DFT results

| compound | space group | method | result |
|---|---|---|---|
| orthorhombic Sc<sub>3</sub>AsP<sub>2</sub> | Pnma | r2SCAN meta-GGA | ε<sub>2</sub> at 0.5 eV excluding the intraband (Drude) term 3.0; ε<sub>2</sub> at 0.75 eV excluding the intraband (Drude) term 0.72; ε<sub>2</sub> at 1 eV excluding the intraband (Drude) term 4.1; ε<sub>2</sub> at 1.25 eV excluding the intraband (Drude) term 15; ε<sub>2</sub> at 1.5 eV excluding the intraband (Drude) term 16; ε<sub>2</sub> at 2 eV excluding the intraband (Drude) term 14 |
| ScCuAs2 | I4/mmm | r2SCAN meta-GGA | ε<sub>2</sub> at 0.5 eV excluding the intraband (Drude) term 10; ε<sub>2</sub> at 0.75 eV excluding the intraband (Drude) term 20; ε<sub>2</sub> at 1 eV excluding the intraband (Drude) term 20; ε<sub>2</sub> at 1.25 eV excluding the intraband (Drude) term 22; ε<sub>2</sub> at 1.5 eV excluding the intraband (Drude) term 21; ε<sub>2</sub> at 2 eV excluding the intraband (Drude) term 21 |
| rhombohedral InSbSe<sub>2</sub> | R-3m | r2SCAN+rVV10 | ε<sub>2</sub> at 3 eV excluding the intraband (Drude) term 15; ε<sub>2</sub> at 5 eV excluding the intraband (Drude) term 3.6 |
| cubic IrNiScY | F-43m | r2SCAN meta-GGA | ε<sub>2</sub> at 3 eV excluding the intraband (Drude) term 9.7; ε<sub>2</sub> at 5 eV excluding the intraband (Drude) term 10 |
| tetragonal Sn<sub>2</sub>Ni<sub>9</sub>Ta | P4/mmm | r2SCAN meta-GGA | ε<sub>2</sub> at 0.5 eV excluding the intraband (Drude) term 31; ε<sub>2</sub> at 0.75 eV excluding the intraband (Drude) term 64; ε<sub>2</sub> at 1 eV excluding the intraband (Drude) term 61; ε<sub>2</sub> at 1.25 eV excluding the intraband (Drude) term 65; ε<sub>2</sub> at 1.5 eV excluding the intraband (Drude) term 46; ε<sub>2</sub> at 2 eV excluding the intraband (Drude) term 24 |
| monoclinic ZnAuSr<sub>2</sub> | P2<sub>1</sub>/m | r2SCAN meta-GGA | ε<sub>2</sub> at 0.5 eV excluding the intraband (Drude) term 63; ε<sub>2</sub> at 0.75 eV excluding the intraband (Drude) term 51; ε<sub>2</sub> at 1 eV excluding the intraband (Drude) term 26; ε<sub>2</sub> at 1.25 eV excluding the intraband (Drude) term 19; ε<sub>2</sub> at 1.5 eV excluding the intraband (Drude) term 13; ε<sub>2</sub> at 2 eV excluding the intraband (Drude) term 6.2 |
| tetragonal Pd<sub>5</sub>ZrCa<sub>4</sub> | P4/mmm | r2SCAN meta-GGA | ε<sub>2</sub> at 3 eV excluding the intraband (Drude) term 5.4; ε<sub>2</sub> at 5 eV excluding the intraband (Drude) term 5.9 |
| monoclinic In<sub>2</sub>Y<sub>3</sub>Te<sub>6</sub> | C2/m | r2SCAN+rVV10 | ε<sub>2</sub> at 3 eV excluding the intraband (Drude) term 16; ε<sub>2</sub> at 5 eV excluding the intraband (Drude) term 11 |
| orthorhombic Rh<sub>2</sub>RuZr<sub>5</sub> | Pbam | r2SCAN meta-GGA | ε<sub>2</sub> at 3 eV excluding the intraband (Drude) term 17; ε<sub>2</sub> at 5 eV excluding the intraband (Drude) term 12 |
| monoclinic La<sub>4</sub>SBr<sub>5</sub> | C2/m | r2SCAN+rVV10 | ε<sub>2</sub> at 0.5 eV excluding the intraband (Drude) term 7.6; ε<sub>2</sub> at 0.75 eV excluding the intraband (Drude) term 16; ε<sub>2</sub> at 1 eV excluding the intraband (Drude) term 18; ε<sub>2</sub> at 1.25 eV excluding the intraband (Drude) term 13; ε<sub>2</sub> at 1.5 eV excluding the intraband (Drude) term 13; ε<sub>2</sub> at 2 eV excluding the intraband (Drude) term 5.4 |
| tetragonal Mn<sub>3</sub>V<sub>2</sub>Ti | P4/mmm | r2SCAN meta-GGA | ε<sub>2</sub> at 3 eV excluding the intraband (Drude) term 21; ε<sub>2</sub> at 5 eV excluding the intraband (Drude) term 9.9 |
| orthorhombic In<sub>2</sub>NiLa<sub>5</sub> | Pbam | r2SCAN meta-GGA | ε<sub>2</sub> at 0.5 eV excluding the intraband (Drude) term 81; ε<sub>2</sub> at 0.75 eV excluding the intraband (Drude) term 52; ε<sub>2</sub> at 1 eV excluding the intraband (Drude) term 36; ε<sub>2</sub> at 1.25 eV excluding the intraband (Drude) term 28; ε<sub>2</sub> at 1.5 eV excluding the intraband (Drude) term 23; ε<sub>2</sub> at 2 eV excluding the intraband (Drude) term 18 |